Calculated properties

Within r2SCAN molecular dynamics, the recoil ejection of Ni from the surface of bare NiSi(010), in the setting Pnma, whose b is the shortest axis (kick along the outward normal to the Ni atom, which has 3 Ni-Ni and 4 Ni-Si bonds to the surface and lies 0.03 Å below the highest atom, 1.13 nm² cell at 0 K, one trajectory after a recoil of 7.637 eV) is found to have a restoring force on Ni at 109.9 fs of 1.00 eV/Å, a restoring force on Ni at 141.7 fs of 0.71 eV/Å and a restoring force on Ni at 185.42 fs of 0.52 eV/Å.